Computed values

amorphous InGaZnO₄ quenched at 270 K/ps, Zn atom (bonded to 4 O; 2.13 Å from the defect) at interstitial H (charge -1; as a hydroxyl; nearest metals Zn at 2.1 Å, Ga at 2.3 Å, Ga at 2.5 Å, In at 2.9 Å and In at 3.2 Å) | HSE06 on r2SCAN geometries (remark: such values missed their lab check; a learned potential made the glass; metals trap two of the electrons, and in HSE06 such forms are almost never as stable as charge +1; includes a lasting rearrangement of the glass) | zinc-67 quadrupolar coupling C_Q 26.5 MHz
SiH₃⁻ + CF₃ channel of dissociative attachment to SiH₃(CF₃) in the gas phase | r2SCAN-D4//ωB97X-D3(BJ) (remark: not checked against measurements) | thermodynamic threshold energy at 0 K 2.03 eV
clean Ru(0001), reaction TaCl5 → TaCl4* + Cl*, 10 Pa gas pressure, 1.01 nm² cell | transition-state theory on optB88-vdW//r2SCAN+rVV10 (remark: r2SCAN+rVV10 missed its lab check on sticking probabilities) | Arrhenius E_a of the reaction from the adsorbed state at 250 °C 0.13 eV | log10 of the rate constant from the adsorbed state in s⁻¹ at 250 °C 11.3 | log10 of the reverse rate constant in s⁻¹ at 250 °C 5.1 | log10 of the reactive sticking coefficient at 250 °C 0.0
non-crystalline In–Ga–Zn oxide with [In]:[Ga]:[Zn] = 1:3:6, In atom (neighbours O at 2.12, 2.13, 2.18, 2.24, 2.25 and 2.33 Å; nearest metal Zn at 2.94 Å; 4.27 Å from the defect) at an O vacancy (charge +1; the missing O was bonded to 1 Ga and 3 Zn; nearest metals Ga at 1.7 Å, Zn at 2.1 Å, Zn at 2.4 Å, Zn at 2.7 Å and Zn at 3.3 Å) | HSE06 on r2SCAN geometries (remark: a learned potential made the glass; this form is never the stable one in HSE06) | s-like net spin within the atom's PAW radius 0.004 electrons | α minus β p-electron population in the atom's PAW sphere 0.002 electrons | d-orbital spin population in the atom's PAW sphere 0.001 electrons
reaction Ga(CF₃)₃(g) + e⁻ → Ga(CF₃)₂⁻(g) + CF₃⁺(g) + e⁻ | B2GP-PLYP-D3(BJ)//ωB97X-D3(BJ) (remark: not checked against measurements) | thermodynamic threshold energy at 0 K 9.18 eV
W (Im-3m), Ge on W's site at the 1/2⟨111⟩ edge dislocation, Burgers vector 1/2⟨111⟩, line along ⟨112⟩, glide plane (110), one defect per 7.7 Å of line | r2SCAN on PBEsol geometries (remark: this method missed its lab check) | dislocation binding energy E_b (E_b > 0 means attraction) 1.39 eV
sinoite (Si₂N₂O), point defect P_Si, charge 0, spin 1/2, about C1 symmetry, nucleus: N with 1 P at 1.70 Å and 2 Si at 1.73 to 1.75 Å, 1.7 Å from the atom with the most spin | DFT-HSE06 (remark: this charge is never the stable one) | ¹⁴N HFC principal value A_ii (lowest in magnitude) 22.5 MHz | principal component of A(¹⁴N) with the second-largest magnitude 22.6 MHz | A(¹⁴N) principal value (largest in magnitude) 28.4 MHz | core contribution to A_iso(¹⁴N) -1.21 MHz
w-GaN:Fe with Fe at 8.33% of cation sites, 0 GPa, Ga₄₄Fe₄N₄₈ quasirandom supercell, single configuration, one polar domain | DFT-r2SCAN (remark: the same calculation in r2SCAN+rVV10 missed its lab check) | d33 2.6 pm/V | d31 -1.4 pm/V | d15 -2.8 pm/V | clamped-film piezoelectric coefficient d33,f along c 1.88 pm/V